Computed values

indium scandium gallium nitride (InScGaN3) in Cm by LDA (remark: doubtful: it includes the strain energy of another functional's geometry) -> energy of mixing from InGa2N3 and InSc2N3 in the Cm structure 65.14 meV/atom
indium scandium gallium nitride (In2Sc3GaN6) in Cm by rSCAN (remark: doubtful: it includes the strain energy of another functional's geometry) -> energy of mixing from InGa2N3 and InSc2N3 in the Cm structure 57.95 meV/atom